| Compound | Symmetry | Theory | Incompressibility [GPa] |
|---|---|---|---|
| Li2Ga7 intermetallic | C2/m | r2SCAN+rVV10 | 56 |
| Ni5Al6 intermetallic | P-3m1 | r2SCAN | 159 |